At the DFT-r2SCAN level, ZnCu2Y3 (P4/mmm) shows an ε_2^inter(0.5 eV) of 63, an ε_2^inter(0.75 eV) of 48, an ε_2^inter(1 eV) of 33, an ε_2^inter(1.25 eV) of 16, an ε_2^inter(1.5 eV) of 10 and an ε_2^inter(2 eV) of 9.9.

According to DFT-r2SCAN, Ta5ZrC5 (C2/m) has an ε_2^inter(0.5 eV) of 56, an ε_2^inter(0.75 eV) of 39, an ε_2^inter(1 eV) of 31, an ε_2^inter(1.25 eV) of 26, an ε_2^inter(1.5 eV) of 22 and an ε_2^inter(2 eV) of 19.

According to DFT-r2SCAN, GaFeMn (I4mm) has an ε_2^inter(3 eV) of 12 and an ε_2^inter(5 eV) of 7.7.

At the DFT-r2SCAN level, Zr3Zn2 (C2/m) shows an ε_2^inter(0.5 eV) of 72, an ε_2^inter(0.75 eV) of 50, an ε_2^inter(1 eV) of 40, an ε_2^inter(1.25 eV) of 30, an ε_2^inter(1.5 eV) of 27 and an ε_2^inter(2 eV) of 24.

According to DFT-r2SCAN, BaZnGa (P-6m2) has an ε_2^inter(0.5 eV) of 16, an ε_2^inter(0.75 eV) of 26, an ε_2^inter(1 eV) of 34, an ε_2^inter(1.25 eV) of 25, an ε_2^inter(1.5 eV) of 20 and an ε_2^inter(2 eV) of 8.6.

According to DFT-r2SCAN, Ni2IrGe (P4/mmm) has an ε_2^inter(3 eV) of 17 and an ε_2^inter(5 eV) of 9.0.

At the DFT-r2SCAN level, Pd6TaSc (P4/mmm) shows an ε_2^inter(3 eV) of 23 and an ε_2^inter(5 eV) of 7.3.

According to DFT-r2SCAN, In4PtIrSc2 (Amm2) has an ε_2^inter(3 eV) of 16 and an ε_2^inter(5 eV) of 9.2.

At the DFT-r2SCAN level, Ir2LaCa2 (Immm) shows an ε_2^inter(3 eV) of 13 and an ε_2^inter(5 eV) of 6.9.

According to DFT-r2SCAN, Ir2Ni5V2 (P-1) has an ε_2^inter(0.5 eV) of 137, an ε_2^inter(0.75 eV) of 85, an ε_2^inter(1 eV) of 63, an ε_2^inter(1.25 eV) of 49, an ε_2^inter(1.5 eV) of 44 and an ε_2^inter(2 eV) of 42.

At the DFT-r2SCAN level, RuPdZnAl (F-43m) shows an ε_2^inter(3 eV) of 10 and an ε_2^inter(5 eV) of 4.9.

At the DFT-r2SCAN level, Y3LaB24 (Pmmm) shows an ε_2^inter(0.5 eV) of 13, an ε_2^inter(0.75 eV) of 3.6, an ε_2^inter(1 eV) of 1.7, an ε_2^inter(1.25 eV) of 1.2, an ε_2^inter(1.5 eV) of 0.86 and an ε_2^inter(2 eV) of 0.83.

At the DFT-r2SCAN level, La2PdPt3Ge4 (P-4m2) shows an ε_2^inter(0.5 eV) of 57, an ε_2^inter(0.75 eV) of 51, an ε_2^inter(1 eV) of 31, an ε_2^inter(1.25 eV) of 24, an ε_2^inter(1.5 eV) of 18 and an ε_2^inter(2 eV) of 11.

At the DFT-r2SCAN level, Mg6Pd16Si7 (Fm-3m) shows an ε_2^inter(3 eV) of 7.9 and an ε_2^inter(5 eV) of 5.6.

According to DFT-r2SCAN, kotulskite (PdTe) has an ε_2^inter(3 eV) of 3.7 and an ε_2^inter(5 eV) of 7.8.

At the DFT-r2SCAN level, ZnPt14Nb (P4/mmm) shows an ε_2^inter(3 eV) of 14 and an ε_2^inter(5 eV) of 6.1.